Calculated properties

* MoSi2-type Au<sub>2</sub>Al, at p = 12 GPa: PBEsol volumetric change -6.332 %
* tetragonal LaMnPS (#129), at p = 12 GPa: PBEsol volumetric change -8.394 %
* trigonal Nb<sub>2</sub>VN<sub>3</sub> (#164), at p = 3 GPa: PBEsol volumetric change -0.885 %
* tetragonal TaVS<sub>5</sub> (#107), at p = 2 GPa: PBE volumetric change -3.744 %
* tetragonal Sr<sub>2</sub>ZrNbO<sub>6</sub> (#123), at p = 8 GPa: r²SCAN volumetric change -4.077 %
* tetragonal SnMgO<sub>2</sub> (#99), at p = 2 GPa: PBE+D3(BJ) volumetric change -7.634 %
* tetragonal BaSrOSe (#123), at p = 2 GPa: PBE volumetric change -3.811 %
* Ti8Mo4CN3 (P-3m1), at 8 GPa: r²SCAN volumetric change -3.607 %
* hexagonal Li<sub>6</sub>CSe (#187), at p = 9 GPa: r²SCAN volumetric change -15.17 %
* L10 FePt (P4/mmm), at 20 GPa: PBE volumetric change -7.727 %
* tetragonal CuMnO<sub>2</sub> (#123), at p = 3 GPa: PBE volumetric change -3.147 %
* AlBN2 (P-3m1), at 4.5 GPa: PBE+D3(BJ) volumetric change -11.10 %
* hexagonal ScNbFe<sub>4</sub> (#187), at p = 2.5 GPa: PBE volumetric change -1.610 %
* trigonal WMoS<sub>3</sub>Se (#156), at p = 3 GPa: PBE+D3(BJ) volumetric change -4.573 %
* rhombohedral LaRh<sub>3</sub> (#166), at p = 6 GPa: PBEsol volumetric change -3.265 %
* hexagonal Zr<sub>3</sub>Fe<sub>4</sub>Sb<sub>2</sub> (#189), at p = 3 GPa: PBEsol volumetric change -1.840 %
* trigonal ordered Sc<sub>0.5</sub>Al<sub>0.5</sub>N (#156), at p = 9 GPa: PBE volumetric change -5.163 %
* tetragonal AgPbAs (#131), at p = 3 GPa: PBEsol volumetric change -5.977 %
* hexagonal Sc<sub>2</sub>AlP<sub>3</sub> (#187), at p = 5 GPa: r²SCAN volumetric change -4.463 %
* tetragonal Mg<sub>2</sub>Co<sub>3</sub>Cu<sub>3</sub>C<sub>2</sub> (#115), at p = 2.5 GPa: r²SCAN volumetric change -1.366 %
* trigonal KAgBr<sub>2</sub> (#164), at p = 2 GPa: r²SCAN volumetric change -6.055 %
* tetragonal KScSn<sub>2</sub>O<sub>6</sub> (#123), at p = 8 GPa: PBEsol volumetric change -4.370 %
* BeCdSi2P4 (I-4), at 12 GPa: PBE volumetric change -10.74 %
* tetragonal perovskite BaTiO<sub>3</sub>, at p = 4 GPa: PBEsol volumetric change -2.692 %
* Ni₂AsBr (P6̄m2), 15 GPa: PBEsol volumetric change -11.66 %
* Ga3Al2As3Sb2 (I-4m2), at 3 GPa: PBE volumetric change -4.740 %
* rhombohedral Y<sub>2</sub>SrTiO<sub>6</sub> (#155), at p = 4 GPa: PBEsol volumetric change -3.805 %
* anti-CdI2-type Ti<sub>2</sub>O (#164), at p = 4 GPa: PBEsol volumetric change -1.941 %
* GeSb2Te4 (I-4m2), at 2 GPa: PBE volumetric change -4.451 %
* Na3In (I4/mmm), at 4 GPa: PBEsol volumetric change -16.51 %
* hexagonal ordered W<sub>0.5</sub>Mo<sub>0.5</sub>S<sub>2</sub> (#187), at p = 1.5 GPa: PBE+D3(BJ) volumetric change -2.559 %
* tetragonal ZnSn<sub>3</sub>O<sub>4</sub> (#99), at p = 6 GPa: r2SCAN+rVV10 volumetric change -12.67 %